First-principles data

With DFT-PBEsol, we obtain for InAl3N3P (space group Pm) a lattice parameter a of 5.578 Å, a lattice parameter b of 3.365 Å, a c-axis lattice parameter of 5.841 Å, a mass density of 4.071 g cm⁻³, an avg. NN distance rNN of 1.972 Å and a β (conventional cell) of 90.08 °.

Calculations on Zr3CoNi2Zn3 (space group P-62m) with PET-OMat-S (machine-learned potential) yield a bulk elastic modulus of 127 GPa.

Calculations on NaIBr2 (space group P63/mmc) with DFT-PBEsol yield a C44 of -0.28 GPa.

Calculations on SrMgIn2Zn2 (space group P-3m1) (on the lattice of SrMgAg2Zn2) with DFT-r2SCAN yield a D(E) averaged from about 0.2 eV below to about 0.2 eV above EF of 0.327 states/eV per atom, an unscreened plasma energy averaged over polarisation directions of 5.070 eV, a Drude ħω_p (ab-plane component) of 5.204 eV, a Drude plasma energy ħω_p along the c axis of 4.791 eV, a bulk resistivity × MFP, directional mean of 17.14 10⁻¹⁶ Ω m² and an in-plane ρλ product of 16.20 10⁻¹⁶ Ω m².

With PBEsol+U, we obtain for CdBe2S2Se (space group Imm2) a V/N of 18 Å^3/atom.

With DFT-PBEsol, we obtain for AlZrZn2 (space group Amm2) a mass density of 6.235 g cm⁻³, an avg. NN distance rNN of 2.637 Å, a lattice parameter a of 4.135 Å, a lattice parameter b of 2.967 Å, a c-axis lattice parameter of 10.81 Å and a mean bond length between the Al site and its 13 nearest neighbours of 2.917 Å.

Calculations on CoNi3 (space group R-3m) (+2.4% biaxial strain in the (0001) plane) with MACE-MPA-0 (machine-learned potential) (remark: without LO-TO splitting) yield a highest-frequency Γ mode without LO–TO splitting of 266 1/cm.

With DFT-r2SCAN, we obtain for NaGaO2 (space group R-3m) (under biaxial strain of +2% in the (0001) plane) a static dielectric constant ε0 of 11.